{"compound": "alpha-germanium selenide", "space_group": "Pnma", "system": "2D sheet, 3 layers", "method": "DFT-LDA", "average electron effective mass [m_e]": 0.17}
{"compound": "monoclinic HfZrN₂Cl₂", "space_group": "C2/m", "method": "PBE+D3(BJ)", "average electron effective mass [m_e]": 0.91}